Calculated properties

We ran vdW-DF-C09 on HfZrN2 [P-6m2] (+2.4% uniaxial strain along [0001]) and found that its mean density of states in a window of roughly ±0.2 eV centred on EF is 0.312 states/eV per atom, its total energy per atom referenced to zero strain is 10.96 meV per atom and its uniaxial tensile stress (negative in compression) is 11.60 GPa.
When TiNbCN [R3m] (applied [1-100]–[0001] shear of +1.12%) is calculated with GGA-PBEsol, the mean density of states in a window of roughly ±0.2 eV centred on EF is 0.352 states/eV per atom.